When Rh3Sc7 (P6_3mc) is calculated with r2SCAN meta-GGA, the density of states at the Fermi level is 0.63 per eV per atom.

We ran r2SCAN meta-GGA on C2CaRu2 (I4/mmm) and found that its absorptive part ε_2 of the interband dielectric function averaged from 800 to 2500 nm is 15.

We ran r²SCAN shifted to the HSE06 gap on CdH4Rb2 (Pnma) and found that its E_onset (direct absorption, α = 1/μm) is 5.05 eV, its computed absorption onset relative to the band gap is 0.18 eV, its E_onset (direct absorption, α = 10/μm) is 5.25 eV, its linear absorption coefficient (direct transitions, 589 nm) is 0.00 per μm and its photovoltaic efficiency limit of a 0.5 μm film from direct optical transitions is 0.0 %.

We ran r²SCAN+rVV10 on K3NaNp2S6 (C2/m) and found that its mean Bader basin volume V_Bader of K is 21.0 Å³, its mean Bader basin volume V_Bader of Na is 9.4 Å³, its mean Bader basin volume V_Bader of Np is 19.3 Å³ and its mean Bader basin volume V_Bader of S is 33.6 Å³.

When BeCuRbSe2 (Cmme) is calculated with HSE06 hybrid DFT, the computed VBM–CBM gap is 2.9 eV.

We ran r²SCAN+rVV10 on C14H11NO4S (P-1) and found that its 2p-projected electron count per C site in the occupied bands is 2.7, its centre of gravity of the occupied C 2p states with respect to the top of the valence band is -5.12 eV, its 1s-projected electron count per H site in the occupied bands is 0.7, its centre of gravity of the occupied H 1s states with respect to the top of the valence band is -5.79 eV, its 2p-projected electron count per O site in the occupied bands is 4.4 and its centre of gravity of the occupied O 2p states with respect to the top of the valence band is -4.37 eV.

When Pd2S3Tl (P-3m1) is calculated with r2SCAN meta-GGA, the atomic volume is 22 Å³/atom.

When CCs2I18Zr7 (R-3) is calculated with r²SCAN+rVV10, the hole effective mass in the ab plane is 7.7 m0 and the m_h* (∥ c) is 2.4 m0.

When CsHg (P-1) is calculated with r2SCAN meta-GGA, the intraband plasma frequency is 1.83 eV, the RMS Fermi velocity is 2.96 ×10⁵ m/s, the product of resistivity and mean free path is 47.2 ×10⁻¹⁶ Ω m², the lowest Drude plasma frequency is 1.68 eV, the largest principal value of ω_p is 2.06 eV and the resistivity–mean free path product along the best axis is 38.3 ×10⁻¹⁶ Ω m².

When LaTiIr2Zn (I-4m2) is calculated with r2SCAN meta-GGA, the worst-axis ρ_0λ is 21.3 ×10⁻¹⁶ Ω m².

We ran r2SCAN meta-GGA on LaFeSi2 (Pnma) and found that its 3p-projected electron count per Si site in the occupied bands is 2.9 and its Si 3p-band center vs. E_F (occupied states) is -3.32 eV.

We ran r²SCAN+rVV10 on PSe (C2/m) and found that its formation enthalpy is 0.0 eV atom⁻¹.

We ran r2SCAN meta-GGA on La2NNiP (P2_1/m) and found that its shear modulus G is 44.1 GPa, its Young's modulus E is 115 GPa, its Poisson coefficient is 0.31, its theoretical density is 6.49 g cm⁻³, its bulk modulus (K) is 97.1 GPa and its A_U is 0.35.

We ran r2SCAN meta-GGA on CInSc2 MAX phase and found that its C11 is 191 GPa, its C12 is 57.0 GPa, its C13 is 29.7 GPa, its C33 is 197 GPa and its C44 is 47.0 GPa.

We ran r2SCAN meta-GGA on La4Pt4Sr (I4/m) and found that its Re ε_r at 633 nm wavelength is -8.8 and its imaginary part of the dielectric constant at a wavelength of 633 nm is 11.

We ran r²SCAN+U+rVV10 on I7OV3 (P3m1) and found that its computed VBM–CBM gap is 0.4 eV.

When SrGaSnH (P3m1) is calculated with HSE06 hybrid DFT, the computed smallest direct band-gap energy E_g,dir is 1.21 eV, the computed band gap including spin-orbit coupling is 0.74 eV and the computed lowest direct bandgap including spin-orbit interaction is 1.05 eV.

We ran r²SCAN+rVV10 on BiK3S3 (P2_13) and found that its unsigned quadrupole coupling constant (QCC) of S is 22.5 MHz and its highest ν_NQR(S) is 11.3 MHz.

When Hf4Ir5Y (P4/mmm) is calculated with r2SCAN meta-GGA (remark: elastically unstable), the C11 is 152 GPa, the C12 is 228 GPa, the C13 is 144 GPa, the C33 is 313 GPa, the C44 is 48.5 GPa and the C66 is 74.8 GPa.

We ran r²SCAN+rVV10 on C11H13NO2 (C2) and found that its electron mass parallel to the a-axis is 2.2 m0 and its electron m* (∥ b) is 7.5 m0.

When CuPd3S (P2_1) is calculated with r2SCAN meta-GGA, the PDOS(E_F) of palladium 4d orbitals per eV per atom of Pd is 0.43, the PDOS(E_F) of copper 3d orbitals per eV per atom of Cu is 0.25 and the PDOS(E_F) of sulfur 3p orbitals per eV per atom of S is 0.59.

We ran r²SCAN+rVV10 on C12H6Br2Cu2FeN8 (C2/c) and found that its 2p-projected electron count per N site in the occupied bands is 3.4, its centre of gravity of the occupied N 2p states with respect to the top of the valence band is -5.40 eV, its 1s-projected electron count per H site in the occupied bands is 0.6, its centre of gravity of the occupied H 1s states with respect to the top of the valence band is -7.45 eV, its 4p-projected electron count per Br site in the occupied bands is 4.9 and its centre of gravity of the occupied Br 4p states with respect to the top of the valence band is -3.64 eV.

When gamma′-Fe3NNi is calculated with r2SCAN meta-GGA, the L* (CIELAB colour) is 74, the CIELAB a* is -4, the CIELAB b* is 0.00 and the metric chroma C*_ab is 4.

When Hf4In3 (P6/mmm) is calculated with r2SCAN meta-GGA, the Im ε_inter at ħω = 0.5 eV is 28, the Im ε_inter at ħω = 0.75 eV is 41, the Im ε_inter at ħω = 1 eV is 52, the Im ε_inter at ħω = 1.25 eV is 35, the Im ε_inter at ħω = 1.5 eV is 25 and the Im ε_inter at ħω = 2 eV is 20.

We ran r2SCAN meta-GGA on GaGe2La (P4/mmm) and found that its V_zz(La) is -0.55 ×10²¹ V/m², its asymmetry parameter of the electric field gradient at La is 0.00, its unsigned quadrupole coupling constant (QCC) of La is 2.74 MHz, its highest ν_NQR(La) is 0.588 MHz, its V_zz(Ga) is 5.32 ×10²¹ V/m² and its asymmetry parameter of the electric field gradient at Ga is 0.00.

We ran r2SCAN meta-GGA on CeEuN2 (R-3m) and found that its L* (CIELAB colour) is 63, its CIELAB a* is -3, its CIELAB b* is 5 and its metric chroma C*_ab is 5.

When La3Rh2 (R-3c) is calculated with r2SCAN meta-GGA, the V_zz(La) is 6.06 ×10²¹ V/m², the asymmetry parameter of the electric field gradient at La is 0.81, the unsigned quadrupole coupling constant (QCC) of La is 30.2 MHz, the highest ν_NQR(La) is 6.02 MHz, the V_zz(Rh) is -5.53 ×10²¹ V/m² and the asymmetry parameter of the electric field gradient at Rh is 0.00.

We ran r2SCAN meta-GGA on Sr3Pt8Bi (R3m) and found that its Im ε_inter at ħω = 3 eV is 14 and its Im ε_inter at ħω = 5 eV is 6.6.

When C5H12Cl2N4OZn (P-1) is calculated with r²SCAN+rVV10, the formation energy relative to the convex hull is 205 meV per atom, the crystal binding energy relative to isolated atoms is 4.07 eV atom⁻¹ and the theoretical density is 1.83 g cm⁻³.

When AgMgCo2F8 (Amm2) is calculated with r²SCAN+U shifted to the HSE06 gap, the refractive index in the long-wavelength limit is 2.28, the ion-clamped dielectric constant is 5.18, the index of refraction at 589 nm is 1.29, the long-wavelength birefringence is 1.281, the 589 nm birefringence is 0.577 and the E_onset (direct absorption, α = 1/μm) is 0.88 eV.

We ran r2SCAN meta-GGA on Ho4O12Zr3 (P-1) and found that its formation enthalpy is -3.9 eV atom⁻¹.

When Ba5Cl2O9Ta2 (P6_3/mmc) is calculated with r²SCAN shifted to the HSE06 gap, the n_⊥c (λ = 589 nm) is 1.85 and the real part of the refractive index for E ∥ c at 589 nm is 1.84.